formula	space group	theory	result
hexagonal Zr5CoPb3	P63/mcm, #193	DFT (r2SCAN)	11 component of the elastic stiffness tensor in Voigt notation 186 GPa; 12 component of the elastic stiffness tensor in Voigt notation 81.8 GPa; 13 component of the elastic stiffness tensor in Voigt notation 56.8 GPa; 33 component of the elastic stiffness tensor in Voigt notation 190 GPa; 44 component of the elastic stiffness tensor in Voigt notation 58.2 GPa
tetragonal Y2PdGa10	I4/mmm, #139	DFT (r2SCAN)	Drude plasma energy ħΩ_p 3.80 eV; √⟨v_F²⟩ 6.62 ×10⁵ m/s; ρλ 25.6 ×10⁻¹⁶ Ω m²; minimum plasma frequency 2.02 eV; ωp,max 4.43 eV; ρ × λ (best axis) 19.6 ×10⁻¹⁶ Ω m²
orthorhombic Ca7Ag2Au2	Imm2, #44	DFT (r2SCAN)	average Bader charge of Ca 1.28 e; average Bader charge of Ag -2.26 e; average Bader charge of Au -2.23 e
Sr3Ca3Zn4	Amm2	DFT (r2SCAN)	ΔHf -0.16 eV/atom
LiSr3AuO6	R-3c	hybrid DFT (HSE06)	calculated Eg (direct) 3.83 eV; calculated band gap with SOC 3.80 eV; calculated smallest direct gap including spin–orbit coupling (SOC) 3.85 eV
orthorhombic Ca2SiTe4	Pnma, #62	r2SCAN+rVV10	nearest-neighbour Si–Te distance 2.50 Å; nearest-neighbour Ca–Te distance 3.11 Å
CuInSn2	R3m	DFT (r2SCAN)	DOS at the Fermi level 0.34 per eV per atom
monoclinic La5Ir2Zn5	C2/m, #12	DFT (r2SCAN)	average Bader charge of La 1.31 e; average Bader charge of Ir -1.68 e; average Bader charge of Zn -0.64 e
TaTe2	P63/mmc	r2SCAN+rVV10	occupation n_5d per Ta atom 4.1; band center ε_5d − EF of occupied Ta states -2.67 eV; occupation n_5s per Te atom 1.8; band center ε_5s − EF of occupied Te states -11.53 eV; occupation n_5p per Te atom 4.2; band center ε_5p − EF of occupied Te states -3.21 eV
tetragonal ZrNi2Al5	I4/mmm, #139	DFT (r2SCAN)	average Bader charge of Zr 0.84 e; average Bader charge of Ni -2.33 e; average Bader charge of Al 0.76 e
monoclinic Na2CaNpSe4	P2/m, #10	r2SCAN+rVV10	ΔHf -1.75 eV/atom
VCo10B3	Fm-3m	DFT (r2SCAN)	nearest-neighbour Co–B distance 2.06 Å; nearest-neighbour V–Co distance 2.33 Å
rhombohedral K2TlNiF6	R-3, #148	r2SCAN+U	total magnetic moment per atom 0.00 μB/atom
C2H13NO12Se2U	P-1	r2SCAN+rVV10	electron DOS effective mass 38 m0; 300 K effective density of conduction-band states NC 5.8e+21 cm⁻³; energy separation to the next conduction band 0.00 eV; hole DOS mass mdh 22 m0; hole effective density of states (Nv) at 300 K 2.6e+21 cm⁻³; energy separation between the two highest valence bands 0.01 eV
ScNiIrZn	Pmmm	DFT (r2SCAN)	Bader volume averaged over Sc sites 9.3 Å3; Bader volume averaged over Ni sites 14.1 Å3; Bader volume averaged over Ir sites 20.9 Å3; Bader volume averaged over Zn sites 12.4 Å3
tetragonal YCu2Al2	I4/mmm, #139	DFT (r2SCAN)	nearest-neighbour spacing d(Cu–Cu) 2.39 Å; nearest-neighbour Cu–Al distance 2.47 Å; nearest-neighbour Y–Cu distance 3.09 Å